First-principles data

Calculations on SrInBi2 (P4/mmm) with hybrid DFT (HSE06) yield an electronic density of states near the Fermi level (within about 0.4 eV) of 0.417 states/eV per atom.

Calculations on Pd20AgAu3 (I4/mmm) with PET-OMat-S (machine-learned potential) yield a VRH shear modulus G of 37.46 GPa, an aggregate Young's modulus Y (VRH) of 104.0 GPa, a highest Γ-point phonon frequency of the simulation cell of 205.3 cm-1, an energy of mixing ΔE_mix (reference states: Pd5Au and Pd5Ag, both in space group P4/mmm) of -2.454 meV/atom, a Poisson's ratio (Hill) of 0.388 and a speed of sound (longitudinal, polycrystalline) of 4.054 km s⁻¹.

With AM05, we obtain for a (010)-oriented surface of monoclinic Cs2In2As2O (C2/m, monoclinic) (8.7 Å thin film) an E_vac − E_VBM of 3.43 eV.

Calculations on NbW2MoCo8 (P-4m2) with DFT (r2SCAN) yield an electronic density of states near the Fermi level (within about 0.4 eV) of 1.038 states/eV per atom, a spin polarisation of the electronic states near the Fermi level of -23.18 % and a maximum spin magnetic moment on a single atom of 1.886 μ_B.

With hybrid DFT (HSE06), we obtain for a (100)-oriented surface of tetragonal Mg2AgGaSe4 (I-42m, tetragonal) (14.9 Å thin film) an electron affinity (EA) of 4.66 eV.

With PET-OMat-S (machine-learned potential), we obtain for triclinic ordered Sn0.25Ge0.5Si0.25Se1.75S0.25 (P1, triclinic) a cell volume per atom of 30.1 A^3/atom.

With hybrid DFT (HSE06), we obtain for the (110) surface of Ag2CdGeSe2Te2 (Fmm2) (15.3 Å film) a calculated direct band gap of 1.600 eV.

With DFT (r2SCAN), we obtain for tetragonal strontium zinc tungstate (Sr2ZnWO6) (I4/m, tetragonal) an a of 5.575 Å and a lattice parameter c of 8.031 Å.

Calculations on monoclinic ordered Hf0.25Zr0.25Ti0.5Se2 (C2/m, monoclinic) with rVV10 (remark: without LO-TO splitting) yield a highest Γ-point phonon frequency of 261 cm-1.

Calculations on a (11-20)-oriented surface of hexagonal SrCuAs (P-6m2, hexagonal) (10.4 Å thin film) with hybrid DFT (HSE06) yield a calculated band gap of 0.61 eV.

With MACE-MPA-0 (machine-learned potential), we obtain for tetragonal La10Ag8ZnCu (I4/mmm, tetragonal) a bulk modulus of 47 GPa.

Calculations on Nb substituting for Sc in cubic ScFe4Ga (F-43m, cubic) (1-in-4 replacement) with DFT (r2SCAN) yield an electronic density of states near the Fermi level (within about 0.4 eV) of 0.765 states/eV per atom, a spin polarisation of the electronic states near the Fermi level of -28.33 % and a maximum spin magnetic moment on a single atom of 2.488 μ_B.

Calculations on Ge substituting for Hg in cinnabar-type mercury telluride (1-in-12 replacement) with B1WC yield a calculated largest gap near EF of 1.253 eV and a calculated electronic gap between occupied and empty levels of 1.253 eV. When undoped HgTe (F-43m) is measured, the band gap is 0.0 eV (300 K).

Calculations on a (010)-oriented surface of monoclinic Ba2Ir2BGe2 (C2/m, monoclinic) (8.6 Å thin film) with DFT (r2SCAN) yield a mean nearest-neighbor separation of 2.398 Å, a film thickness (nucleus to nucleus) of 6.910 Å and a minimum nearest-neighbour distance of 1.935 Å.

Calculations on P substituting for O (next to 4 Sn) in a sheet of Sn3CuO4 (1-in-16 replacement) with DFT (r2SCAN) yield a substitutional energy of 5.35 eV.

With DFT (PBEsol), we obtain for the (100) surface of NdScO3 (Pnma) (5.7 Å film) a net spin moment of 0.60 μ_B/atom.

Calculations on Ir substituting for Al in chromium aluminum carbide MAX phase (P63/mmc, hexagonal) (1-in-8 replacement) with PET-OMat-S (machine-learned potential) yield a substitutional energy of -0.04 eV.

Calculations on Y substituting for Te (3-fold site) in rhombohedral arsenic tritelluride (1-in-21 replacement) with r2SCAN+D3(BJ) yield a substitutional energy of -2.09 eV.

With r2SCAN+D3(BJ), we obtain for Cl substituting for S in orthorhombic LuSBr (Pmmn, orthorhombic) (1-in-8 replacement) an a of 3.909 Å, a cell length b of 5.289 Å, a lattice parameter c of 7.919 Å, a doped-site bond distance d_avg, averaged over the 4 nearest neighbours of 2.789 Å and a volumetric strain based on volume per atom of -1.418 %.

With EAM (force field), we obtain for Fe2Pd3Ni (C2/m) a bulk modulus of 173 GPa.

Calculations on Mn substituting for vanadium (site 1 of 3) in trigonal Ti5V3Al2N6 (P3m1, trigonal) (11.1% Mn doping) with DFT (r2SCAN) (remark: doubtful: the cells may be in different spin or electronic states, so their differences needn't come from the stated change) yield a lattice parameter c of 23.05 Å, a doped-site bond distance d_avg, averaged over the 6 nearest neighbours of 2.124 Å and a volumetric strain based on volume per atom of 0.613 %.

Calculations on Ge substituting for Co in CoSn2 (I4/mcm) (1 in 8) with PET-OMat-S (machine-learned potential) yield a substitutional energy of 1.29 eV.

Calculations on a (110) film of Sc4PdIn3 (~9 Å thick, indexed on the ordered crystal's axes, outermost In replaced by Tl) with hybrid DFT (HSE06) yield an electron work function of 3.73 eV.

Calculations on a (100)-oriented surface of orthorhombic Ca2CdAsSb (Cmc21, orthorhombic) (8.8 Å thin film) with DFT (r2SCAN) yield a calculated band gap of 0.92 eV.

Calculations on the (100) surface of La2OSe2 (Cmc21) (4.2 Å film) with HISS+SOC (remark: doubtful: it includes the strain energy of another functional's geometry) yield a surface energy γ of 0.57 J/m2.

Calculations on the (11-20) surface of Cd2ZnS2Te (P3m1) (10.4 Å film) with hybrid DFT (HSE06) yield an electron affinity (EA) of 3.80 eV.

With r2SCAN+rVV10, we obtain for a sheet of HfPtSe3Te (C2/m) (1 layer) (remark: doubtful) an electron work function of 4.93 eV.

With MS1, we obtain for a neutral Zn vacancy (site 2 of 2) in ScZn2SbO6 (R3) (40-atom cell) a net spin magnetic moment per cell of 2 μ_B and a maximum spin magnetic moment on a single atom of 0.192 μ_B.

With hybrid DFT (HSE06), we obtain for monoclinic Cu2ZrSSeTe (C2/m, monoclinic) a calculated band gap of 0.91 eV.

Calculations on a (001)-oriented surface of monoclinic YBiO4 (P2/c, monoclinic) (5.4 Å thin film) with DFT (r2SCAN) yield a mean nearest-neighbor separation of 2.047 Å, a film thickness (nucleus to nucleus) of 4.743 Å and a minimum nearest-neighbour distance of 1.995 Å.

With hybrid DFT (HSE06), we obtain for a (001) film of Sc6Ag5Sn (thickness ≈ 7 Å, indexed as {110} in the underlying cubic cell, Cu substituted for the outermost Ag) a calculated band gap of 0.00 eV.

Calculations on orthorhombic Be3ZnTe2S2 (Cmm2, orthorhombic) with PET-MAD-S 1.6 (machine-learned potential) yield a bulk modulus of 68 GPa.